Simulation summary

Calculations on cubic Mn3Ga (Fm-3m) with PET-OMat-S (machine-learned potential) (remark: not the ground state) yield a formation enthalpy of -0.07 eV atom⁻¹.
With PET-OMat-S (machine-learned potential), we obtain for monoclinic MoReNi4(1 0 0) (C2/m) (slab thickness = 11.5 Å) an E_surf of 2.43 J/m2.
Calculations on orthorhombic Hf3SnO8 (Fmm2) with MACE-MPA-0 (machine-learned potential) (remark: doubtful: this method may have relaxed the cell to another structure than the given one) yield an atomic volume of 11.5 Å³ per atom.
With DFT (PBEsol), we obtain for monoclinic PdAg2(1 0 0) (C2/m) (slab thickness = 12.7 Å) an E_surf of 1.56 J/m2.
With DFT (r2SCAN), we obtain for F substituting for O (next to 4 Mg and 2 Zn) in Mg5ZnO6 (C2/m) (1 in 12) (remark: doubtful) a cell spin magnetic moment of 0.125 μ_B and a maximum site-projected spin moment of 0.018 μ_B.
With optB86b-vdW, we obtain for orthorhombic TiSe(0 0 1) (Pnma) (slab thickness = 12.5 Å) (remark: doubtful: this method may have relaxed the cell to another structure than the given one) a work function φ of 4.18 eV.
Calculations on a S dopant on a Br site (S(Br)) in CdI2-type MgBr2 (doped at 1 in 18, biaxially strained by -0.5% in the (0001) plane) with BLYP+D3(BJ) (remark: doubtful: it includes the strain energy of another functional's geometry) yield a substitution energy E_sub of 2.40 eV.
With DFT (PBE), we obtain for monoclinic Ge3CSi4O16 (C2) a density ρ of 2.953 g/cm³, an average nearest-neighbor distance ⟨d_NN⟩ of 1.596 Å, a lattice parameter along the a axis of 15.51 Å, a b of 6.966 Å, a c-axis lattice parameter of 6.973 Å and an angle β between the conventional lattice vectors a and c of 116.7 degrees.
Calculations on a neutral Se-on-Te antisite defect (Se(Te)) (6-fold site) in trigonal PbGe2SeTe2 (P3m1) (supercell of 24 atoms) with DFT (r2SCAN) yield a mean radial shift ⟨Δr⟩ of the defect's first neighbours (negative if inward) of -0.069 Å and a maximum change in position of a host atom of 0.133 Å.
With DFT (PBEsol), we obtain for monoclinic Cu5Al(0 0 1) (P2/m) (slab thickness = 19.0 Å) a theoretical band gap E_g of 0.00 eV.
Calculations on orthorhombic Ru2Pt(0 1 0) (Immm) (slab thickness = 3.8 Å) with DFT (r2SCAN) yield a work function φ of 5.21 eV.
With DFT (PBE), we obtain for Li2CuMo2O8 (P-1) a conduction-band effective mass of 1.54 m_e.
With DFT (PBE), we obtain for a neutral In vacancy in InGa2N3 (I-4m2) (30-atom cell, from the pure elements) (remark: doubtful: it includes the strain energy of another functional's geometry) a formation energy of 4.92 eV.
Calculations on the neutral As vacancy (V(As)) in half-Heusler TiCoAs (24-atom cell, chemical potentials of the pure elements) with PET-OMat-S (machine-learned potential) yield a formation energy of 5.19 eV.
Calculations on the (11-20) surface of BeGeAs2 (R3m) (7.7 Å film) with DFT (PBEsol) (remark: doubtful: it includes the strain energy of another functional's geometry) yield an E_surf of 0.90 J/m2.
Calculations on the (010) surface of YSc2AlN4 (Cm) (4.7 Å film) with DFT (PBEsol) yield a work function φ of 3.58 eV.
Calculations on a two-dimensional (2D) nanosheet of In6Te3SeS2 with MACE-MPA-0+D3(BJ) (machine-learned potential) yield a formation enthalpy of -0.33 eV atom⁻¹.
Calculations on trigonal Zn2SSe(11-20) (P3m1) (slab thickness = 3.9 Å) with HSE06@PBE yield a theoretical band gap E_g of 3.94 eV.
Calculations on wurtzite SiC(10-10) (slab thickness 13.3 Å, H-passivated) with HSE06@PBE yield a theoretical E_g (direct) of 3.975 eV. In the lab, bulk SiC (3C, F-43m) shows a smallest direct gap of 6.0 eV (298 K).
Calculations on trigonal Fe2PtNi9(0001) (P-3m1) (slab thickness = 12.4 Å) with DFT (PBE) yield an E_surf of 2.09 J/m2.
With DFT (r2SCAN), we obtain for the (0001) surface of trigonal Te (P3221) (11.9 Å film) an electron affinity (EA) of 5.00 eV. In experiments on Te (P3121), the electron affinity is 4.44 eV (298 K).
Calculations on the (001) surface of LuN (Fm-3m) (14.1 Å film) with DFT (PBE) (remark: doubtful: it includes the strain energy of another functional's geometry) yield an E_surf of 1.15 J/m2.
Calculations on a two-dimensional (2D) nanosheet of BaFI with DFT (r2SCAN) yield an IP of 7.16 eV.
Calculations on a Sb dopant on a Se site (Sb(Se)) (site 2 of 2) in orthorhombic Cd2Zn2Se3Te (Pmm2) (1/12 substitution) with DFT (PBE) (remark: doubtful) yield a cell spin magnetic moment of 0.134 μ_B and a maximum site-projected spin moment of 0.021 μ_B.
With DFT-LDA, we obtain for tetragonal HfZrC2 (P4/mmm) an atomic volume of 12.2 Å³ per atom.
Calculations on monoclinic Sn3SiS8 (C2/m) with MACE-MPA-0+D3(BJ) (machine-learned potential) yield a formation enthalpy of -0.56 eV atom⁻¹.
Calculations on trigonal VSi3C4(11-20) (P3m1) (slab thickness = 4.7 Å) with DFT (PBE) yield an E_surf of 2.40 J/m2.
Calculations on a neutral O interstitial in Se (P3121) (27-atom cell, from the pure elements) with PBE+D3(BJ) yield a formation energy of 0.06 eV.
Calculations on Bi substituting for Si (site 4 of 4) in Ti3IrSi4 (Pm) (12.5% Bi) with DFT (PBE) yield a mean density of states in a window of roughly ±0.4 eV centred on E_F of 0.611 states/eV per atom.
With DFT (PBEsol), we obtain for tetragonal SrCu2Sb2(1 1 0) (P4/nmm) (slab thickness = 6.8 Å) an E_surf of 0.70 J/m2.
With revPBE, we obtain for a slab model of the (111) surface of Mg3Sc (roughly 8 angstroms thick) a mean density of states in a window of roughly ±0.2 eV centred on E_F of 1.003 states/eV per atom.
With DFT (PBEsol), we obtain for TaNbRe2Si8 (P-1) (remark: doubtful: it includes the strain energy of another functional's geometry) a formation enthalpy of -0.50 eV atom⁻¹.